Calculated properties

orthorhombic Co1 Ge1 Y2 [Amm2, No. 38] by r²SCAN + SOC → magnetocrystalline anisotropy K 0.31 MJ/m³, magneto-crystalline anisotropy energy E_MCA 0.17 meV per magnetic atom
tetragonal Ga2 Mo1 Ti5 [P-4m2, No. 115] by r2SCAN → Weiss temperature 81 K
tetragonal Al1 Fe5 Zn2 [I4/mmm, No. 139] by r²SCAN + SOC → orbital moment of Zn for c-axis magnetisation -0.002 μ_B, orbital moment of Al for c-axis magnetisation -0.002 μ_B, orbital contribution to the Zn magnetic moment with spins oriented along the a axis -0.003 μ_B, orbital contribution to the Al magnetic moment with spins oriented along the a axis -0.002 μ_B
orthorhombic As1 Au1 Ba1 Sn2 [Cmcm, No. 63] by r²SCAN+rVV10 → electric field gradient (EFG) V_zz at gold nuclei 15.0 ×10²¹ V/m², Au-site field-gradient asymmetry parameter 0.61
tetragonal La2 Mn1 Ra1 S5 [I4/mcm, No. 140] by r²SCAN + SOC → orbital moment of Mn for c-axis magnetisation 0.006 μ_B, orbital contribution to the Mn magnetic moment with spins oriented along the a axis 0.008 μ_B
Mn2IrGe [P4/mmm] by r2SCAN → size of the Ir NMR quadrupolar coupling C_Q 531 MHz, frequency of the uppermost Ir NQR line 271 MHz
tetragonal In2 Ir1 Pt1 [P4/mmm, No. 123] by r2SCAN → electric field gradient (EFG) V_zz at iridium nuclei 11.8 ×10²¹ V/m², Ir-site field-gradient asymmetry parameter 0.00, size of the Ir NMR quadrupolar coupling C_Q 232 MHz, frequency of the uppermost Ir NQR line 116 MHz, electric field gradient (EFG) V_zz at platinum nuclei 7.56 ×10²¹ V/m², Pt-site field-gradient asymmetry parameter 0.00
tetragonal Al2 Ir1 Mn1 [I4/mmm, No. 139], iridium-193 Mössbauer spectra by r2SCAN → quadrupole splitting ΔE_Q of Ir 2.67 mm/s, electric field gradient (EFG) V_zz at iridium nuclei 17.3 ×10²¹ V/m², Ir-site field-gradient asymmetry parameter 0.00
stibnite Sb2S3 [Pnma, No. 62], Cr_Sb, crystallographic site 4c, frac. coords. [0.35, 0.25, 0.97] by r²SCAN+rVV10 with HSE06 band edges → spectral width of the emission at room temperature (h⁺ capture, initial q = -1) 0.41 eV
Sr(VO)2(PO4)2 [Fdd2] by r²SCAN+U → square root of the a-axis mean-square displacement of P at 298 K 0.064 angstrom, rms vibrational amplitude of P in the b direction at 298 K 0.058 angstrom, P c-axis RMS displacement at 298 K 0.061 angstrom, square root of the a-axis mean-square displacement of O at 298 K 0.083 angstrom, rms vibrational amplitude of O in the b direction at 298 K 0.081 angstrom, O c-axis RMS displacement at 298 K 0.084 angstrom
InGaP2S8 [P222] by r²SCAN+rVV10 and r²SCAN → E_b (electron polaron) 109 meV, polaron-renormalized electron effective mass 8.8 mₑ
SrRuIrSi2 [I-4m2] by r2SCAN → electric field gradient (EFG) V_zz at ruthenium nuclei 3.83 ×10²¹ V/m²